Crystal & Space group & Theory & Result \\
\hline
tetragonal LuYAl2O6 & P4/mmm, #123 & HSE06@PBE & theoretical VBM–CBM gap 4.8 eV \\
CrMn$_{3}$Te$_{4}$ & C2/m & LDA & cell volume per atom 19 Å3/atom \\